Crystal  Symmetry  System  Method  Remark  Result
Ta₂HgC  P6₃/mmc  -  r2SCAN+rVV10  -  V/N 15.2 Å^3/atom
PaC  Cmcm  (010) surface  r2SCAN+rVV10  -  work function φ 2.57 eV
4H-SiC crystal grown in hydrogen (10^−1 bar, 2200 °C, anion share 1) with Al incorporated at 10^20.52 cm⁻³  -  -  HSE06 defect energies in mass action  hydrogen from H2 or its compound with the anion, whichever gives it the lower chemical potential  log10 of the hole concentration in cm⁻³ 19.79; log10(compensating charge concentration [cm^-3]) 18.32; μ − μ_sat 0.229 eV
SiNF  Pca21  -  DD-r2SCANH  -  calculated E_g 9.32 eV